With r2SCAN ΔSCF on r2SCAN+rVV10 geometries, we obtain for a C atom (in C6H15HfN2; bonded to H, N, C and Hf) of the adsorbed product of the step O-Hf(NEtMe)3* → O-Hf(NEtMe)(NMeCHMe)* + HNEtMe (earlier: Hf(NEtMe)4 binds at O-H and loses NEtMe as HNEtMe) on α-cristobalite SiO2(101) with 4.9 single silanols per nm² (coverage 0.61 per nm²) (remark: its lab check passed, but had no case like this; the product may have lower forms) a C 1s core-electron binding energy (CEBE) from the adsorbate-free substrate's vacuum level on a scale anchored to one measured line of 288.84 eV.